First-principles data

Q: What does DFT-r2SCAN give for tetragonal As2La2O2PdRh (P-4m2, tetragonal)?
A: The ε2 at 3 eV excluding the intraband (Drude) term is 8.6 and the ε2 at 5 eV excluding the intraband (Drude) term is 5.7.

Q: What does DFT-r2SCAN give for orthorhombic BaNiS3Sc (Cmcm, orthorhombic)?
A: The unsigned quadrupole coupling constant (QCC) of Ni is 38.5 MHz, the max. NQR freq. (Ni) is 19.6 MHz, the principal component of the electric field gradient at the scandium site is 1.14 ×10²¹ V/m², the EFG asymmetry parameter η at the Sc site is 0.11, the unsigned quadrupole coupling constant (QCC) of Sc is 6.09 MHz and the max. NQR freq. (Sc) is 1.30 MHz.